With DFT (r2SCAN), we obtain for a Pd dopant on a Ga site (PdGa) in beta-Ga<sub>2</sub>O<sub>3</sub> (space group C2/m, No. 12) (on the Ga site with 6 O neighbours at a mean 2.00 Å, net spin 1 μB at charge 0 and 2 μB at charge -1) (remark: the host also self-traps holes; such barriers missed their lab check, and real ones can be far lower) a Marcus capture barrier (hole capture at charge -1) of 0.40 eV.
With optB88-vdW//rev-vdW-DF2, we obtain for the reaction AlH2(Me-amd)* → AlH(Me-amd)* + H* on Al-terminated NiAl(100) (Me-amd: N,N'-dimethylacetamidinate) (remark: the same calculation in rev-vdW-DF2 missed its lab check) an activation barrier from the adsorbed reactant of 0.61 eV and an energy of the transition state relative to the gas-phase reactant of -3.16 eV.
Calculations on polar orthorhombic (Pca21) ZrO2 with Zn on 3.12% of the cation sites and W on 3.12% of the cation sites (stress-free, one quasi-random Zr30ZnWO64 cell, lowest unconstrained path found for polarization reversal in 32 formula units) with DFT-PBEsol (remark: not checked against measurements) yield a switching barrier of 19.8 meV per formula unit.
Calculations on a non-defective Si-N bond near the Si<sub>3</sub>N<sub>4</sub>-on-Al<sub>0.25</sub>Ga<sub>0.75</sub>N interface (polar faces) (1.1 Å into the amorphous Si3N4 from interface 2, the N face, (000-1), of Al0.25Ga0.75N against Si3N4, total charge 0, reaction: Si-N + H2O → Si-OH + H-N) with r2SCAN+rVV10 (remark: one path at one site in one model; the bonds that change differ from those named; an end point may not be fully relaxed; may include a change elsewhere in the stack; more than one step, with one saddle converged; not checked against measurements) yield a forward barrier of 1.93 eV.